formula & space group & method & result & lab value \\
\hline
CaRh2GaGe & P4/nmm & DFT-r2SCAN & resistivity–mean free path product along the worst axis 21.7 ×10⁻¹⁶ Ω m² & - \\
strontium dibromide (SrBr$_{2}$) & P4/n & r2SCAN+rVV10 & E$_{form}$ -2.42 eV atom⁻¹ & formation enthalpy -717.6 kJ/mol (298 K) \\
C$_{20}$H$_{13}$ClO$_{3}$ & P$\bar{1}$ & r2SCAN+rVV10 & electron band mass 11.00 m_0 & - \\
Pt5Cu6Ag & Cmmm & DFT-r2SCAN & volume-normalized absorption cross section of a small nanosphere in water (400–700 nm) 18 μm²/μm³; volume-normalized absorption cross section of a small nanosphere in water (700–1350 nm) 4.4 μm²/μm³ & - \\
Cu$_{2}$Sc$_{2}$Ge$_{3}$ & Cmcm & DFT-r2SCAN & Drude plasma frequency 2.70 eV; v$_{F}$,rms 4.20 ×10⁵ m/s; figure of merit ρ$_{0λ}$ 30.6 ×10⁻¹⁶ Ω m²; minimum plasma frequency 1.61 eV; maximum plasma frequency 3.25 eV; product of bulk resistivity and mean free path (ρ$_{0λ}$) along the optimal axis 21.6 ×10⁻¹⁶ Ω m² & - \\
nickel bismuthide (NiBi) & Cmcm & DFT-r2SCAN & incompressibility 97 GPa & - \\
Zr3AlB4 & Pmmm & DFT-r2SCAN & imaginary part of the dielectric constant due to interband transitions at 3 eV 15; imaginary part of the dielectric constant due to interband transitions at 5 eV 10 & - \\
In$_{2}$Ir$_{3}$Mg & P4/mmm & DFT-r2SCAN & occupation n_5d per Ir atom 8.3; occupied Ir 5d band centre relative to E$_{F}$ -2.49 eV; occupation n_5s per In atom 1.0; occupied In 5s band centre relative to E$_{F}$ -7.05 eV; occupation n_5p per In atom 2.2; occupied In 5p band centre relative to E$_{F}$ -4.45 eV & - \\
VSnCaO$_{5}$ & C2/c & r2SCAN+U & V/N 13.1 Å3/atom & - \\
cubic potassium manganese trichloride & - & r2SCAN+U & electron density-of-states effective mass 1.9 m_0; effective DOS N$_{c}$ (T = 300 K) 6.5e+19 per cm³; energy offset of the next same-spin conduction band 0.15 eV; effective hole mass 2.5 m_0; hole DOS mass m$_{dh}$ 13 m_0; N$_{V}$ (300 K) 1.2e+21 per cm³ & - \\
Rh$_{2}$FeMgC & P4/mmm & DFT-r2SCAN & E$_{form}$ -0.18 eV atom⁻¹ & - \\
Rh$_{5}$Mg$_{2}$B$_{3}$ & P4/mbm & DFT-r2SCAN & incompressibility 227 GPa & - \\
Ir$_{4}$La$_{2}$Ge$_{3}$Sb & P$\bar{4}$m2 & DFT-r2SCAN & 450 nm reflectance 42 %; 550 nm reflectance 48 %; 633 nm reflectance 48 %; 650 nm reflectance 48 % & - \\
AuAgPtBa$_{6}$ & P$\bar{3}$1c & DFT-r2SCAN & Fermi-level density of states 0.51 per eV per atom & - \\
PtNi$_{4}$Ti & F$\bar{4}$3m & DFT-r2SCAN & Re(ε) at 633 nm -4.7; imaginary part of the relative permittivity at 633 nm 29 & - \\
CoEuOS & P6$_{3}$mc & DFT-HSE06 & calculated bandgap 0.67 eV & - \\